Boltzmann equation in r2SCAN+U gives CrSbO$_{4}$ in #109 (remark: without scattering by spins) a ratio of the lattice thermal conductivity in r2SCAN+U at 300 K in the best direction to that in the worst of 1.26, a lattice thermal conductivity in r2SCAN+U at 300 K in the worst direction of 36.57 W/(m K) and a mean lattice thermal conductivity at 300 K by the Boltzmann equation in r2SCAN+U of 39.79 W/(m K).

Boltzmann equation in r2SCAN+U gives NiSeO$_{4}$ in #63 (remark: without scattering by spins) a ratio of the lattice thermal conductivity in r2SCAN+U at 300 K in the best direction to that in the worst of 1.43, a lattice thermal conductivity in r2SCAN+U at 300 K in the worst direction of 9.27 W/(m K) and a mean lattice thermal conductivity at 300 K by the Boltzmann equation in r2SCAN+U of 10.86 W/(m K).

Boltzmann equation in r2SCAN+U predicts that WSi$_{2}$O$_{6}$ in #15 (remark: without scattering by spins) has a ratio of the lattice thermal conductivity in r2SCAN+U at 300 K in the best direction to that in the worst of 1.83, a lattice thermal conductivity in r2SCAN+U at 300 K in the worst direction of 4.22 W/(m K) and a mean lattice thermal conductivity at 300 K by the Boltzmann equation in r2SCAN+U of 5.69 W/(m K).

Boltzmann equation in r2SCAN+U predicts that PbVO3 in P4mm (remark: without scattering by spins) has a ratio of the lattice thermal conductivity in r2SCAN+U at 300 K in the best direction to that in the worst of 1.68, a lattice thermal conductivity in r2SCAN+U at 300 K in the worst direction of 7.83 W/(m K) and a mean lattice thermal conductivity at 300 K by the Boltzmann equation in r2SCAN+U of 11.37 W/(m K).